HSE06 run on KGa(SeO3)2 (space group Pnma) finished: calculated E_gap = 5.13 eV
r2SCAN run on BaIr6Ga12 (space group R-3m) finished: reflectance dip wavelength = 740 nm, R_min at the reflectivity dip = 41 %
r²SCAN+rVV10 run on C10H10N2O4 (space group P21/c) finished: principal EFG component Vzz at the N site = -8.64 ×10²¹ V/m², asymmetry parameter of the electric field gradient at N = 0.29, magnitude of CQ(N) = 4.27 MHz, highest-frequency N NQR line = 3.51 MHz
r²SCAN shifted to the HSE06 gap run on NaSbO3 (space group Fd-3m) finished: optical absorption edge at 10 μm⁻¹ (direct transitions only) = 5.10 eV, absorption coefficient at 589 nm from direct transitions = 0.00 per μm, photovoltaic efficiency limit of a 0.5 μm film from direct optical transitions = 0.0 %
r²SCAN+rVV10 shifted to the HSE06 gap run on Rb4K2BiSb (space group P-6m2) finished: calculated excess of the optical onset over the energy gap = 0.22 eV, optical absorption edge at 10 μm⁻¹ (direct transitions only) = 1.80 eV, absorption coefficient at 589 nm from direct transitions = 32 per μm, photovoltaic efficiency limit of a 0.5 μm film from direct optical transitions = 15.9 %
r2SCAN run on Ca3AlGe2 (space group Pnma) finished: formation energy = -0.62 eV/atom
r²SCAN+rVV10 run on BN (space group P-6m2) finished: shear modulus = 101 GPa, elastic modulus (E) = 247 GPa, Poisson ratio (ν) = 0.22, density = 2.34 g/cm³, bulk modulus under hydrostatic loading = 35.6 GPa, universal anisotropy index (5G_V/GR + KV/KR − 6) = 67 [measured: BN (cubic (c-BN), F-43m): shear modulus 405 GPa; BN (cubic, F-43m): Poisson's ratio 0.15; BN (hexagonal, P63/mmc): Young's modulus 33.78 GPa (ceramic, 298 K, hot-pressed, perpendicular to pressing); BN (phase not stated): density 2.27 g/cm³ (ceramic); BN (zinc blende, F-43m): bulk modulus 400 GPa (300 K, adiabatic, derived from elastic constants)]
r²SCAN+rVV10 run on Li3Sr2YbBiSb2 (space group Amm2) finished: NN Li–Sb separation = 2.94 angstrom, NN Li–Bi separation = 2.95 angstrom, NN Yb–Sb separation = 3.21 angstrom, NN Sr–Sb separation = 3.32 angstrom
r²SCAN+rVV10 run on GeAs2 (space group Pbam) finished: bandgap pressure coefficient αP = -114 meV/GPa, calculated volumetric deformation potential of the energy gap = 2.51 eV, calculated volume deformation potential of the minimum direct band gap = 1.77 eV, bulk modulus under hydrostatic loading = 21.9 GPa
r²SCAN shifted to the HSE06 gap run on SnGeSiO6 (space group P312) finished: optical absorption edge at 1 μm⁻¹ (direct transitions only) = 4.36 eV, calculated excess of the optical onset over the energy gap = 0.15 eV, optical absorption edge at 10 μm⁻¹ (direct transitions only) = 6.51 eV, absorption coefficient at 589 nm from direct transitions = 0.00 per μm, photovoltaic efficiency limit of a 0.5 μm film from direct optical transitions = 0.0 %
r²SCAN+rVV10 run on Tm2GeI2 (space group R-3m) finished: occupied I 5p band centre relative to the VBM = -3.63 eV
r2SCAN run on Mg2SiO4 (space group P-3m1) finished: in-plane (ab) electron effective mass = 0.43 m_e, effective electron mass in the c direction = 0.43 m_e
r2SCAN run on LaIrPt (space group Imma) finished: formation energy = -0.96 eV/atom
r2SCAN run on Na7Al(CO3)2(HCO3)2F4 (space group P-1) finished: m*_DOS (electrons) = 0.60 m_e, effective conduction band density of states (300 K) = 1.2e+19 cm⁻³, splitting between the lowest and second-lowest conduction bands = 0.33 eV, mh* = 42 m_e, hole DOS effective mass = 20 m_e, effective DOS Nv (T = 300 K) = 2.3e+21 cm⁻³
r²SCAN+rVV10 run on Ba2RhPt (space group R3m) finished: magnetization M = 0.15 μB/atom
r²SCAN+rVV10 run on Ba2SnSbSe5 (space group Cmc21) finished: free-carrier plasma frequency = 2.18 eV, RMS Fermi velocity = 5.68 ×10⁵ m/s, product of resistivity and mean free path = 69.9 ×10⁻¹⁶ Ω m², ħω_p,min = 0.18 eV, maximum plasma frequency = 3.71 eV, resistivity–mean free path product along the best axis = 25.5 ×10⁻¹⁶ Ω m²
r2SCAN run on ScZr2NiCu2In3 (space group Amm2) finished: NN Ni–In separation = 2.60 angstrom, NN Cu–In separation = 2.71 angstrom, NN Sc–Cu separation = 2.84 angstrom, NN Zr–Cu separation = 2.84 angstrom
r²SCAN+rVV10 run on IrSe2F (space group P3m1) finished: calculated E_gap = 1.31 eV
r²SCAN+U+rVV10 run on Ni(NH3)2C2O4 (space group C2/c) finished: principal EFG component Vzz at the Ni site = 2.79 ×10²¹ V/m², asymmetry parameter of the electric field gradient at Ni = 0.18, magnitude of CQ(Ni) = 10.9 MHz, highest-frequency Ni NQR line = 5.49 MHz, principal EFG component Vzz at the C site = 3.64 ×10²¹ V/m², asymmetry parameter of the electric field gradient at C = 0.27
r2SCAN run on LiPaIr (space group P4/nmm) finished: bare Drude plasma energy = 4.01 eV, lowest of the three principal unscreened plasma energies = 1.12 eV, energy of the lowest-lying plasmon = 15.21 eV, percentage of solar radiation absorbed by an opaque slab = 50 %, visible light transmission (VLT) through a 10 nm film = 28 %, spectral extent of optical hyperbolicity = 0.32 eV
r²SCAN+rVV10 shifted to the HSE06 gap run on C8H4O6U (space group C2/c) finished: n (λ = 589 nm, E at 20° to a) = 1.65, refractive index n along [010] at λ = 589 nm = 2.00, refractive index (589 nm, 17° from c) = 2.02
r2SCAN run on Sc4IrAl3 (space group Pmmm) finished: shear modulus = 51.4 GPa, elastic modulus (E) = 131 GPa, Poisson ratio (ν) = 0.28, density = 5.10 g/cm³, bulk modulus under hydrostatic loading = 97.7 GPa, universal anisotropy index (5G_V/GR + KV/KR − 6) = 4.3
r2SCAN run on Ca2NiGe3 (space group Fmmm) finished: CIELAB lightness L* = 71, color coordinate a* = 0.00, b* = 1, chroma in the CIE L*a*b* colour space = 1
r²SCAN+SOC run on Cs2Tl2CdF6 (space group C2/m) finished: VB spin splitting = 0.00 meV, linear-in-k valence-band spin-splitting parameter = 0.00 eV Å, magnitude of the conduction-band spin splitting = 0.00 meV, conduction-band spin-splitting coefficient α = 0.00 eV Å